Computed values

TiNb3CN3 (R3m, rhombohedral) by PET-MAD-S 1.6 (machine-learned potential) => atomic volume 11 A^3/atom
CaP (P-62m, hexagonal), Pb_P (site 1 of 2), 1 in 18 by r2SCAN+rVV10 => theoretical energy of the lowest unoccupied state relative to the highest occupied state 0.000 eV
CsTl2NbTe4 (001) (I-42m, tetragonal), 4.5 Å film by LDA => IP 5.5 eV
Ge2ZrF8 (C2/m), sheet, 1 layer by rVV10 => cleavage energy 0.3 J/m2
TiNb7 (I4/mmm, tetragonal), W_Nb (site 1 of 3), 1 in 28 by optB88-vdW => D(E) averaged from about 0.4 eV below to about 0.4 eV above E_F 1.475 states/eV per atom
ScCuSnS3 (P21/m, monoclinic), Hg_Cu, 1 in 6 by WC (remark: doubtful: it includes the strain energy of another functional's geometry) => energy of substitution 2.0 eV
HfGe2SiO8 (Pm, monoclinic), V_Ge^0 (site 1 of 2), 48-atom cell, from the pure elements by HSE06 (remark: doubtful: it includes the strain energy of another functional's geometry) => energy of formation 12.8 eV
SnZrNb2S8 (P2/m, monoclinic), Nb_i^0, 24-atom cell, from the pure elements by r2SCAN+D3(BJ) => energy of formation -1.6 eV